Simulation summary

In the lab, NiCoFeMn (fcc, Fm-3m) shows a saturation moment per atom of 0.19 μB (as-cast, not at 0 K). Calculations on NiCoFeMn in Pmmm with DFT (PBEsol) yield a magnetic moment of 0.00 μB per atom. Calculations on Ti4MoCu3 in P4/mmm (-1.6% uniaxial strain along [100]) with DFT (r2SCAN) yield a magnetic moment of 0.29 μB per atom. With DFT (r2SCAN), we obtain for CoLaGe in P4/nmm (-2.25% isotropic strain within the (001) plane) (remark: doubtful: it relaxed to a cell whose proportions differ from the given one's by over 8%) a magnetic moment of 0.29 μB per atom. With vdW-DF-C09, we obtain for VSnHfS6 in P312 a magnetic moment of 0.08 μB per atom. With SCAN+rVV10, we obtain for MnCaO3 in Pm-3m (remark: not the ground state) a magnetic moment of 0.60 μB per atom. With DFT (r2SCAN), we obtain for TaFeSr2O6 in P4/mmm a magnetic moment of 0.47 μB per atom. Calculations on CoAg4Cu3 in P3m1 (-0.75% biaxial strain in the (10-10) plane) with DFT (PBEsol) yield a magnetic moment of 0.21 μB per atom. Calculations on Mn3CoNi4 in P4/mmm (+3% biaxial strain in the (001) plane) with TASK yield a magnetic moment of 1.96 μB per atom. With DFT (PBEsol), we obtain for RuTlCsBr6 in I-4m2 a magnetic moment of 0.22 μB per atom. Calculations on MoKCs2Br6 in Fm-3m with DFT (r2SCAN) yield a magnetic moment of 0.30 μB per atom. With hybrid DFT (HSE06), we obtain for CrN in I4/mmm (+2% (110) biaxial strain, out-of-plane dimension fixed) a magnetic moment of 0.00 μB per atom. Calculations on BaAu2VSe4 in I222 (spins alternating (001) planes) with DFT (PBEsol) yield a magnetic moment of 0.00 μB per atom. With hybrid DFT (HSE06), we obtain for Cr3Te2Se2 in C2/m a magnetic moment of 1.43 μB per atom. With DFT (PBEsol), we obtain for Ni2AgIO6 in R3 (remark: not the ground state) a magnetic moment of 0.40 μB per atom. With SCAN+rVV10, we obtain for Fe2Ba2AgN3 in Cc a magnetic moment of 0.00 μB per atom. With DFT (PBEsol), we obtain for L12 Fe3Ga in Pm-3m (+1% uniaxial strain along [110]) a magnetic moment of 1.74 μB per atom. With hybrid DFT (HSE06), we obtain for Co4Sc5Sb in P4/mmm (remark: doubtful: it relaxed to a cell whose proportions differ from the given one's by over 8%) a magnetic moment of 0.23 μB per atom. Calculations on CuCo5Nb6 in Immm with BEEF-vdW yield a magnetic moment of 0.72 μB per atom. With DFT (PBEsol), we obtain for AgCo3Ti8 in P4/mmm a magnetic moment of 0.06 μB per atom. With DFT (r2SCAN), we obtain for Sr3Mn2O5 in Cmmm a magnetic moment of 0.70 μB per atom. With HSEsol, we obtain for GaNi9Sc2 in P4/mmm (-2.4% isotropic strain within the (001) plane) (remark: doubtful: the cells may be in different spin or electronic states, so their differences needn't come from the stated change) a magnetic moment of 0.21 μB per atom. With HISS, we obtain for Ni8Pt2Co in C2/m (+1% (010) biaxial strain, out-of-plane dimension fixed) a magnetic moment of 0.92 μB per atom. Calculations on Ruddlesden–Popper Sr3V2O7 in I4/mmm with WC yield a magnetic moment of 0.10 μB per atom. With r²SCAN+SOC, we obtain for CrFe3Te4 in P-43m a magnetic moment of 1.25 μB per atom. Calculations on FeGe2 in I4/mcm with DFT (PBEsol) yield a magnetic moment of 0.36 μB per atom. With DFT (PBEsol), we obtain for Co5Ca in P6/mmm (shear strain of +3.6% between the [11-20] and [1-100] directions) a magnetic moment of 1.29 μB per atom. With DFT (r2SCAN), we obtain for EuNiPb3 in I4mm a magnetic moment of 1.40 μB per atom. Calculations on FeCo2B in Pnma (-1% biaxial strain in the (100) plane) with DFT (PBEsol) yield a magnetic moment of 1.10 μB per atom. With rVV10, we obtain for UNCl in P4/nmm a magnetic moment of 0.67 μB per atom. With PBEsol+U, we obtain for Pd2GdSi2 in I4/mmm (-4.5% uniaxial strain parallel to [001]) a magnetic moment of 1.43 μB per atom. Calculations on AuHgNi10 in C2/m (shear strain of +2.25% between the [010] and [100] directions) with HSE12s (remark: doubtful: the cells may be in different spin or electronic states, so their differences needn't come from the stated change) yield a magnetic moment of 0.73 μB per atom. With DFT (r2SCAN), we obtain for NbMnGaC in P-6m2 a magnetic moment of 0.75 μB per atom.